Simulation summary

Task: estimate the r²SCAN, for the best-conducting or the mean polarisation result for Sc2La2O (space group P4/mmm, #123) (remark: above a zero of ε1 at 0.75 eV that is too damped to count).
Answer: energy of the first plasmon for the polarisation of highest conductivity or averaged over polarisations 8.43 eV

Q: What does r²SCAN, for the best-conducting or the mean polarisation give for Zr7B2N6 (space group P-3m1, #164) (remark: above a zero of ε1 at 2.89 eV that is too damped to count)?
A: The energy of the first plasmon for the polarisation of highest conductivity or averaged over polarisations is 15.66 eV.

Q: What does r²SCAN+rVV10, for the best-conducting or the mean polarisation give for PbSb2 (space group P4/nmm, #129)?
A: The energy of the first plasmon for the polarisation of highest conductivity or averaged over polarisations is 5.17 eV.

Task: estimate the r²SCAN, for the best-conducting or the mean polarisation result for Nd3CaTe4 (space group R-3m, #166).
Answer: energy of the first plasmon for the polarisation of highest conductivity or averaged over polarisations 1.94 eV

Q: What does r²SCAN, for the best-conducting or the mean polarisation give for LiPo4Te3 (space group P3121, #152) (wavelength: 633, thickness: 10)?
A: The energy of the first plasmon for the polarisation of highest conductivity or averaged over polarisations is 4.39 eV.

Task: estimate the r²SCAN, for the best-conducting or the mean polarisation result for Ba2Na5Te2 (space group P4/nmm, #129) (wavelength: 800, thickness: 10).
Answer: energy of the first plasmon for the polarisation of highest conductivity or averaged over polarisations 2.18 eV

Task: estimate the r²SCAN+rVV10, for the best-conducting or the mean polarisation result for GaIn2O4 (space group Fd-3m, #227).
Answer: energy of the first plasmon for the polarisation of highest conductivity or averaged over polarisations 1.96 eV

Task: estimate the r²SCAN, for the best-conducting or the mean polarisation result for CaHf2N3 (space group C2/m).
Answer: energy of the first plasmon for the polarisation of highest conductivity or averaged over polarisations 2.07 eV

Q: What does r²SCAN+rVV10, for the best-conducting or the mean polarisation give for AuAg2K2 (space group Immm, #71) (remark: above a zero of ε1 at 0.98 eV that is too damped to count)?
A: The energy of the first plasmon for the polarisation of highest conductivity or averaged over polarisations is 6.40 eV.

Task: estimate the r²SCAN, for the best-conducting or the mean polarisation result for Nb3LaO8 (space group Pmma, #51) (wavelength: 633, thickness: 10).
Answer: energy of the first plasmon for the polarisation of highest conductivity or averaged over polarisations 1.87 eV

Task: estimate the r²SCAN, for the best-conducting or the mean polarisation result for Li4Au2InSn (space group R3m).
Answer: energy of the first plasmon for the polarisation of highest conductivity or averaged over polarisations 2.69 eV

Task: estimate the r²SCAN, for the best-conducting or the mean polarisation result for IrRh2 (space group Immm, #71).
Answer: energy of the first plasmon for the polarisation of highest conductivity or averaged over polarisations 9.13 eV

Task: estimate the r²SCAN, for the best-conducting or the mean polarisation result for V3PtN (space group Pm-3m) (remark: above a zero of ε1 at 0.17 eV that is too damped to count).
Answer: energy of the first plasmon for the polarisation of highest conductivity or averaged over polarisations 11.65 eV

Task: estimate the r²SCAN, for the best-conducting or the mean polarisation result for Mg3YSi4 (space group Amm2, #38) (remark: above a zero of ε1 at 1.67 eV that is too damped to count).
Answer: energy of the first plasmon for the polarisation of highest conductivity or averaged over polarisations 14.67 eV

Task: estimate the r²SCAN, for the best-conducting or the mean polarisation result for Hf4CN3 (space group Cmmm).
Answer: energy of the first plasmon for the polarisation of highest conductivity or averaged over polarisations 2.91 eV

Q: What does r²SCAN+rVV10, for the best-conducting or the mean polarisation give for NaMgPdAgSb2 (space group Pmm2)?
A: The energy of the first plasmon for the polarisation of highest conductivity or averaged over polarisations is 2.15 eV.